{"formula": "beta-Si₃N₄", "sg": "P6₃/m", "case": "P_N, nitrogen site having 3 silicon neighbours, mean distance 1.74 Å, excess of spin-up over spin-down worth 0 μB at charge 0 and 1 μB at charge -1", "xc": "r2SCAN meta-GGA", "remark": "one charge is never the lowest (negative U); from an extrapolated curve; such barriers missed their lab check, and real ones can be far lower", "classical electron capture barrier at charge 0 from the configuration coordinate diagram [eV]": 0.23, "Marcus electron-capture barrier, q = 0 [eV]": 0.25, "Marcus activation energy for hole capture by the defect in charge state -1 [eV]": 1.25}
{"formula": "beta-Ga₂O₃", "case": "Ni_Ga, gallium site having 6 oxygen neighbours, mean distance 2.00 Å, excess of spin-up over spin-down worth 0 μB at charge +1 and 1 μB at charge 0", "xc": "HSE06 hybrid DFT", "remark": "the host also self-traps holes; such barriers missed their lab check, and real ones can be far lower", "Eb,p (classical, CC diagram, q = 0 before capture) [eV]": 0.00, "Marcus activation energy for hole capture by the defect in charge state 0 [eV]": 0.00}
{"formula": "diamond cubic Si", "sg": "Fd-3m", "case": "Pt_Si-Hᵢ complex, net magnetization 1 μB (q = 0), 0 μB (q = -1)", "xc": "DD-r²SCAN", "remark": "the spin is unsure; from an extrapolated curve; such barriers missed their lab check, and real ones can be far lower", "Eb,p (classical, CC diagram, q = -1 before capture) [eV]": 0.89}
{"formula": "HfZrO4", "sg": "Pc", "case": "vacancy of Zr, net spin 0 μB at charge -2 and 1 μB at charge -3, in a metastable form at charge -2", "xc": "HSE06 hybrid DFT", "remark": "a lower electronic state was found; one charge is never the lowest (negative U); from an extrapolated curve; such barriers missed their lab check, and real ones can be far lower", "classical electron capture barrier at charge -2 from the configuration coordinate diagram [eV]": 0.02, "Marcus electron-capture barrier, q = -2 [eV]": 0.02}
{"formula": "m-ZrO₂", "case": "Te_O, O site type: 4 × Zr at mean 2.21 Å, spin polarization 1 μB at q = +5 and 0 μB at q = +4, metastable minimum used for q = +4", "xc": "DD-r²SCAN", "remark": "it has rearranged away from the named sites; one charge is never the lowest (negative U); an unsure charge correction; the host also self-traps holes; such barriers missed their lab check, and real ones can be far lower", "Eb,p (classical, CC diagram, q = +4 before capture) [eV]": 0.21, "Marcus activation energy for hole capture by the defect in charge state +4 [eV]": 0.15}
{"formula": "monoclinic HfO₂", "sg": "P2₁/c", "case": "Os_Hf, net magnetization 3 μB (q = +1), 2 μB (q = 0)", "xc": "r2SCAN meta-GGA", "remark": "from an extrapolated curve; such barriers missed their lab check, and real ones can be far lower", "classical electron capture barrier at charge +1 from the configuration coordinate diagram [eV]": 1.02}
{"formula": "sinoite (Si₂N₂O)", "case": "Al_Si, net magnetization 1 μB (q = 0), 0 μB (q = -1)", "xc": "r2SCAN meta-GGA", "remark": "from an extrapolated curve; such barriers missed their lab check, and real ones can be far lower", "Eb,p (classical, CC diagram, q = -1 before capture) [eV]": 0.00, "Marcus activation energy for hole capture by the defect in charge state -1 [eV]": 0.00}
{"formula": "4H-SiC", "case": "Be_C, C_k site, net magnetic moment 1 μB when the charge is -1 and 0 μB when it is -2", "xc": "DD-r²SCAN", "remark": "the same atoms are lower as another defect; from an extrapolated curve; such barriers missed their lab check, and real ones can be far lower", "Eb,p (classical, CC diagram, q = -2 before capture) [eV]": 2.34}
{"formula": "low quartz (SiO₂)", "case": "Cr_Si, net magnetization 2 μB (q = 0), 3 μB (q = -1)", "xc": "r2SCAN meta-GGA", "remark": "from an extrapolated curve; such barriers missed their lab check, and real ones can be far lower", "classical electron capture barrier at charge 0 from the configuration coordinate diagram [eV]": 0.15, "Eb,p (classical, CC diagram, q = -1 before capture) [eV]": 1.67}
{"formula": "diamond-cubic Ge", "sg": "Fd-3m", "case": "Co on Ge's site, net spin 2 μB at charge -1 and 3 μB at charge -2", "xc": "r2SCAN meta-GGA", "remark": "depends on the cell's size; the carrier changes its orbital on the way; this level is far from its measurements; such barriers missed their lab check, and real ones can be far lower", "classical electron capture barrier at charge -1 from the configuration coordinate diagram [eV]": 0.08, "Marcus electron-capture barrier, q = -1 [eV]": 0.12, "Marcus activation energy for hole capture by the defect in charge state -2 [eV]": 0.85}
{"formula": "magnesium oxide MgO", "sg": "Fm-3m", "case": "S_O, net magnetization 1 μB (q = +1), 0 μB (q = 0)", "xc": "r2SCAN meta-GGA", "remark": "from an extrapolated curve; such barriers missed their lab check, and real ones can be far lower", "Eb,p (classical, CC diagram, q = 0 before capture) [eV]": 0.12, "Marcus activation energy for hole capture by the defect in charge state 0 [eV]": 0.13}
{"formula": "corundum (Al₂O₃)", "case": "v_Al, net magnetization 3 μB (q = +2), 2 μB (q = +1)", "xc": "HSE06 hybrid DFT", "remark": "the same atoms are lower as another defect; the carrier changes its orbital on the way; such barriers missed their lab check, and real ones can be far lower", "Eb,p (classical, CC diagram, q = +1 before capture) [eV]": 0.06, "Marcus activation energy for hole capture by the defect in charge state +1 [eV]": 0.05}